{"formula": "AlZnZr2", "sg": "P4/mmm, tetragonal", "xc": "hybrid DFT (HSE06)", "N(E) within ~0.2 eV of EF [states/eV per atom]": 0.598, "average band velocity magnitude at EF [10⁵ m/s]": 5.107}
{"formula": "AgCu5P", "sg": "P4/mmm", "case": "+2.4% biaxial strain in the (100) plane", "xc": "WC", "N(E) within ~0.2 eV of EF [states/eV per atom]": 0.358}
{"formula": "CsTaCl3", "sg": "P63/mmc", "xc": "DFT (LDA)", "remark": "doubtful: the k-mesh, or the interpolation on it, may be too coarse", "N(E) within ~0.2 eV of EF [states/eV per atom]": 0.062}
{"formula": "AuPdPtZn", "sg": "I4/mmm, tetragonal", "xc": "hybrid DFT (HSE06)", "N(E) within ~0.2 eV of EF [states/eV per atom]": 0.232}
{"formula": "GaNiRhZn", "sg": "F-43m, cubic", "xc": "DFT (LDA)", "N(E) within ~0.2 eV of EF [states/eV per atom]": 0.492, "average band velocity magnitude at EF [10⁵ m/s]": 4.686}
{"formula": "Mo2NbW", "sg": "Fm-3m, cubic", "xc": "optB86b-vdW", "N(E) within ~0.2 eV of EF [states/eV per atom]": 0.502, "average band velocity magnitude at EF [10⁵ m/s]": 6.944}
{"formula": "AlIr6Y2", "sg": "C2/m, monoclinic", "case": "fixed Y2Pt6Al cell", "xc": "DFT (r2SCAN)", "N(E) within ~0.2 eV of EF [states/eV per atom]": 0.700}
{"formula": "GeW3", "sg": "Pm-3n, cubic", "xc": "LDA (VWN)", "N(E) within ~0.2 eV of EF [states/eV per atom]": 0.484}
{"formula": "TiNbGe2Si2", "sg": "F222", "xc": "DFT (LDA)", "N(E) within ~0.2 eV of EF [states/eV per atom]": 0.276}
{"formula": "NPuTe", "sg": "P4/nmm, tetragonal", "case": "+2% biaxial strain parallel to (001)", "xc": "DFT (LDA)", "N(E) within ~0.2 eV of EF [states/eV per atom]": 1.926, "spin polarization ratio near the Fermi energy [%]": 75.05, "maximum local spin moment [μ_B]": 3.373}
{"formula": "AgCl3K", "sg": "R-3c, rhombohedral", "case": "R3c before relaxation", "xc": "vdW-DF-C09", "N(E) within ~0.2 eV of EF [states/eV per atom]": 0.300, "energy difference ΔE with respect to the R-3c phase [meV per atom]": 0.00}
{"formula": "MnSi2V5", "sg": "P-4m2, tetragonal", "case": "-0.75% uniaxial strain parallel to [001]", "xc": "AM05", "N(E) within ~0.2 eV of EF [states/eV per atom]": 0.719}
{"formula": "CoPd2", "sg": "I4/mmm", "xc": "DFT (r2SCAN)", "N(E) within ~0.2 eV of EF [states/eV per atom]": 0.713, "average band velocity magnitude at EF [10⁵ m/s]": 4.591, "spin polarization ratio near the Fermi energy [%]": -59.90, "modulus of rigidity (Hill average) [GPa]": 68.62, "VRH Young's modulus [GPa]": 181.6, "elastic modulus C11 [GPa]": 307.2}
{"formula": "BaRh3Sn2", "sg": "P6/mmm, hexagonal", "case": "-3% biaxial strain parallel to (11-20)", "xc": "WC", "remark": "doubtful", "N(E) within ~0.2 eV of EF [states/eV per atom]": 0.314}
{"formula": "OSc3", "sg": "P6_322, hexagonal", "case": "+1.5% biaxial strain parallel to (0001)", "xc": "DFT (LDA)", "N(E) within ~0.2 eV of EF [states/eV per atom]": 1.463}
{"formula": "AgCoLa2", "sg": "P2_1/m, monoclinic", "xc": "MS-PBEl", "N(E) within ~0.2 eV of EF [states/eV per atom]": 0.713}